Simulation summary

Within DD-PBE0, In substituting for Sc (In_Sc) in S6 Sb3 Sc1 (P2₁/m) (1 in 4) is found to have a calculated largest energy gap near the Fermi level of 1.050 eV and a calculated E_LUMO − E_HOMO of 1.050 eV.

C substituting for O (5-fold site) in YAlO3 (Pnma) (1 in 24) was studied in HSE12s, where its calculated largest energy gap near the Fermi level equals 2.830 eV, its calculated E_LUMO − E_HOMO equals 2.682 eV, its cell spin magnetic moment equals 2 Bohr magnetons and its maximum site-projected spin moment equals 1.072 Bohr magnetons.